DFT results

exchange reaction RhCl3(g) + BBr3(g) → RhBrCl2(g) + BBr2Cl(g) | ωB97X-D3(BJ) | B-Cl distance (new bond in the second product) 1.73 Å | B-Cl Mayer bond order (new bond in the second product) 1.36 | Hirshfeld charge on the B in the second product 0.11 e
transition state for the gas-phase addition reaction CrO$_{2}$Cl$_{2}$ + BCl$_{3}$ → CrO(BCl$_{2}$O)Cl$_{3}$, step 1 of 2 on the singlet surface | ωB97X-D3(BJ) | B-Cl distance (bond that the reaction breaks) 2.00 Å | B-Cl Mayer bond order (bond that the reaction breaks) 0.68 | Cr-Cl distance (bond that the reaction forms) 2.41 Å | Cr-Cl Mayer bond order (bond that the reaction forms) 0.74 | B-O distance (bond that the reaction forms) 1.48 Å | B-O Mayer bond order (bond that the reaction forms) 0.83